Calculated properties

formula & symmetry & functional & result \\
\hline
NbO(PO4) & P4/n & r2SCAN+rVV10 & orientation-averaged dn/dp 9.80 10⁻³ per GPa; maximum stress-optic coefficient 8.91 per TPa; highest AO figure of merit for longitudinal acoustic waves 24.3 10⁻¹⁵ s³/kg; max. Brillouin FOM (n⁷p²/ρv) 448.2 10⁻⁹ m² s/kg \\
NaAlTe$_{2}$ & I-42d & DFT-r2SCAN & orientation-averaged dn/dp 29.73 10⁻³ per GPa; maximum stress-optic coefficient 97.38 per TPa; highest AO figure of merit for longitudinal acoustic waves 51.5 10⁻¹⁵ s³/kg \\
Na$_{6}$MgCH$_{4}$I$_{8}$ & F-43m & DFT-r2SCAN & orientation-averaged dn/dp 29.96 10⁻³ per GPa; maximum stress-optic coefficient 0.86 per TPa; highest AO figure of merit for longitudinal acoustic waves 15.46 10⁻¹⁵ s³/kg; max. Brillouin FOM (n⁷p²/ρv) 181.3 10⁻⁹ m² s/kg \\
SrTa$_{2}$Cl$_{12}$ & Pa-3 & r2SCAN+rVV10 & orientation-averaged dn/dp 43.97 10⁻³ per GPa; maximum stress-optic coefficient 18.18 per TPa; highest AO figure of merit for longitudinal acoustic waves 51 10⁻¹⁵ s³/kg; max. Brillouin FOM (n⁷p²/ρv) 700.1 10⁻⁹ m² s/kg \\
KInO$_{2}$ & Fd-3m & DFT-r2SCAN & orientation-averaged dn/dp -3.32 10⁻³ per GPa; maximum stress-optic coefficient 5.77 per TPa; highest AO figure of merit for longitudinal acoustic waves 2.25 10⁻¹⁵ s³/kg; max. Brillouin FOM (n⁷p²/ρv) 40.6 10⁻⁹ m² s/kg \\
LaI3 & P63/m & r2SCAN+rVV10 & orientation-averaged dn/dp 45.60 10⁻³ per GPa; maximum stress-optic coefficient 14.27 per TPa; highest AO figure of merit for longitudinal acoustic waves 73 10⁻¹⁵ s³/kg; max. Brillouin FOM (n⁷p²/ρv) 781.2 10⁻⁹ m² s/kg \\
BiPO4 & P3221 & r2SCAN+rVV10 & orientation-averaged dn/dp 5.35 10⁻³ per GPa; maximum stress-optic coefficient 3.8 per TPa; highest AO figure of merit for longitudinal acoustic waves 1.47 10⁻¹⁵ s³/kg; max. Brillouin FOM (n⁷p²/ρv) 87.6 10⁻⁹ m² s/kg \\
CaPbF$_{6}$ & R-3 & r2SCAN+rVV10 & orientation-averaged dn/dp 20.69 10⁻³ per GPa; maximum stress-optic coefficient 14.8 per TPa; highest AO figure of merit for longitudinal acoustic waves 14.75 10⁻¹⁵ s³/kg; max. Brillouin FOM (n⁷p²/ρv) 117.9 10⁻⁹ m² s/kg \\